First-principles data

Q: What does r2SCAN give for CsHSe (Ama2)?
A: The transverse sound velocity v_t of the polycrystalline aggregate is 1.150 km/s and the Debye temperature from elastic wave velocities is 118.5 K.

Task: estimate the MACE-MPA-0 (machine-learned potential) result for tetragonal Sr₈BaLaZn₂ intermetallic (I4/mmm).
Answer: transverse sound velocity v_t of the polycrystalline aggregate 1.669 km/s and Debye temperature from elastic wave velocities 156.2 K

Task: estimate the PBEsol result for monoclinic Cu₂Ba₂STe₂ (C2/m).
Answer: transverse sound velocity v_t of the polycrystalline aggregate 1.899 km/s and Debye temperature from elastic wave velocities 211.8 K

Task: estimate the PET-OMat-S (machine-learned potential) result for rhombohedral titanium cobalt platinum germanide Ti₃Co₂PtGe₃ (R32).
Answer: transverse sound velocity v_t of the polycrystalline aggregate 2.804 km/s and Debye temperature from elastic wave velocities 384.2 K

Task: estimate the SevenNet-l3i5 (machine-learned potential) result for tetragonal Ti₆Zn₂Al₃In intermetallic (I4mm).
Answer: transverse sound velocity v_t of the polycrystalline aggregate 2.852 km/s and Debye temperature from elastic wave velocities 376.2 K

Q: What does PET-OMat-S (machine-learned potential) give for monoclinic barium strontium nickel oxide BaSr₂NiO₄ (C2/c)?
A: The transverse sound velocity v_t of the polycrystalline aggregate is 2.649 km/s and the Debye temperature from elastic wave velocities is 341.6 K.

Q: What does HSE06 give for orthorhombic B₂NP (Pmn2₁)?
A: The transverse sound velocity v_t of the polycrystalline aggregate is 8.235 km/s and the Debye temperature from elastic wave velocities is 1317 K.

Q: What does PET-MAD-S 1.6 (machine-learned potential) give for monoclinic Zn₃Mg₃S₂Te₃Se (Cm)?
A: The transverse sound velocity v_t of the polycrystalline aggregate is 2.230 km/s and the Debye temperature from elastic wave velocities is 249.6 K.

Task: estimate the SG4 result for orthorhombic beryllium zinc sulfide BeZnS₂ (Pmn2₁).
Answer: transverse sound velocity v_t of the polycrystalline aggregate 3.625 km/s and Debye temperature from elastic wave velocities 472.5 K

Q: What does PBEsol give for monoclinic GaInCdSe₂Te₂ (C2)?
A: The transverse sound velocity v_t of the polycrystalline aggregate is 1.679 km/s and the Debye temperature from elastic wave velocities is 178.8 K.

Q: What does PBEsol give for orthorhombic HgCd₄S₃Se₂ (Imm2)?
A: The transverse sound velocity v_t of the polycrystalline aggregate is 1.690 km/s and the Debye temperature from elastic wave velocities is 191.1 K.

Q: What does MACE-MPA-0 (machine-learned potential) give for cubic calcium aluminum lead oxide Ca₆AlPbO₂ (Fm-3m)?
A: The transverse sound velocity v_t of the polycrystalline aggregate is 3.104 km/s and the Debye temperature from elastic wave velocities is 357.8 K.

Task: estimate the MACE-MPA-0 (machine-learned potential) result for monoclinic yttrium chromium indium nitride Y₆CrIn₂N₃ (C2/m).
Answer: transverse sound velocity v_t of the polycrystalline aggregate 2.729 km/s and Debye temperature from elastic wave velocities 329.0 K

Q: What does PET-MAD-S 1.6+D3(BJ) (machine-learned potential) give for triclinic CdZn₃Be₂Se₃STe₂ (P1)?
A: The transverse sound velocity v_t of the polycrystalline aggregate is 2.438 km/s and the Debye temperature from elastic wave velocities is 286.9 K.

Q: What does HSE06 give for monoclinic gadolinium rubidium sodium sulfide Gd₃RbNa₂S₆ (C2/m)?
A: The transverse sound velocity v_t of the polycrystalline aggregate is 2.478 km/s and the Debye temperature from elastic wave velocities is 278.7 K.

Task: estimate the HSE06 result for tetragonal CoPdNi₂ intermetallic (P4/mmm) (remark: doubtful: it relaxed to a cell whose proportions differ from the given one's by over 8%).
Answer: transverse sound velocity v_t of the polycrystalline aggregate 2.490 km/s and Debye temperature from elastic wave velocities 355.0 K

Q: What does PBEsol give for monoclinic Ag₂MgSiSe₂S₂ (Pc)?
A: The transverse sound velocity v_t of the polycrystalline aggregate is 1.862 km/s and the Debye temperature from elastic wave velocities is 221.1 K.

Task: estimate the PBEsol result for orthorhombic lanthanum palladium arsenide LaPd₂As₂ (Fmmm).
Answer: transverse sound velocity v_t of the polycrystalline aggregate 2.225 km/s and Debye temperature from elastic wave velocities 278.6 K
Experiment gives LaPd2As2 (ThCr2Si2 type, collapsed tetragonal, I4/mmm) a Debye temperature of 261 K (calorimetric).

Task: estimate the PET-OMat-S (machine-learned potential) result for Ba2H2Br3Cl (Pm).
Answer: transverse sound velocity v_t of the polycrystalline aggregate 1.468 km/s and Debye temperature from elastic wave velocities 159.8 K

Task: estimate the PET-OMAD-S (machine-learned potential) result for Cs3NaMoWO8 (P3m1).
Answer: transverse sound velocity v_t of the polycrystalline aggregate 1.568 km/s and Debye temperature from elastic wave velocities 191.4 K

Q: What does PET-OMat-S (machine-learned potential) give for monoclinic Al₄GaInN₅As (Cm)?
A: The transverse sound velocity v_t of the polycrystalline aggregate is 3.887 km/s and the Debye temperature from elastic wave velocities is 545.5 K.

Task: estimate the PET-MAD-S 1.6 (machine-learned potential) result for monoclinic TaNb₃V intermetallic (Cm).
Answer: transverse sound velocity v_t of the polycrystalline aggregate 1.550 km/s and Debye temperature from elastic wave velocities 202.2 K

Q: What does PET-OMAD-S (machine-learned potential) give for orthorhombic Al₃Mo₃NbTa₂Ti₃ (Cmm2)?
A: The transverse sound velocity v_t of the polycrystalline aggregate is 2.938 km/s and the Debye temperature from elastic wave velocities is 387.3 K.

Q: What does PBEsol give for orthorhombic rubidium gold arsenide Rb₂AuAs (Cmcm)?
A: The transverse sound velocity v_t of the polycrystalline aggregate is 1.203 km/s and the Debye temperature from elastic wave velocities is 126.6 K.

Task: estimate the r2SCAN result for tetragonal MnFe₂Pd₃ intermetallic (P4/mmm) (remark: not the ground state).
Answer: transverse sound velocity v_t of the polycrystalline aggregate 2.639 km/s and Debye temperature from elastic wave velocities 363.9 K

Task: estimate the PBEsol result for monoclinic CdCu₂SiSSe₃ (Cm).
Answer: transverse sound velocity v_t of the polycrystalline aggregate 2.248 km/s and Debye temperature from elastic wave velocities 272.1 K

Q: What does PBEsol give for monoclinic SnPb₂MgSeS₃ (Pm)?
A: The transverse sound velocity v_t of the polycrystalline aggregate is 2.192 km/s and the Debye temperature from elastic wave velocities is 252.7 K.

Task: estimate the PBEsol result for monoclinic barium tin sulfide BaSn₂S₃ (C2/c).
Answer: transverse sound velocity v_t of the polycrystalline aggregate 1.394 km/s and Debye temperature from elastic wave velocities 148.7 K

Q: What does r2SCAN give for orthorhombic Al₂GaSbAs₂ (Imm2)?
A: The transverse sound velocity v_t of the polycrystalline aggregate is 3.062 km/s and the Debye temperature from elastic wave velocities is 346.7 K.

Q: What does HSEsol give for GaAlB3N5 (R3m)?
A: The transverse sound velocity v_t of the polycrystalline aggregate is 6.459 km/s and the Debye temperature from elastic wave velocities is 1082 K.

Q: What does PET-OMAD-S (machine-learned potential) give for orthorhombic Cs₃Br₂Cl (Cmcm)?
A: The transverse sound velocity v_t of the polycrystalline aggregate is 1.147 km/s and the Debye temperature from elastic wave velocities is 108.1 K.

Q: What does SevenNet-l3i5 (machine-learned potential) give for orthorhombic Sc₃SeS₂ (Cmcm)?
A: The transverse sound velocity v_t of the polycrystalline aggregate is 3.058 km/s and the Debye temperature from elastic wave velocities is 382.7 K.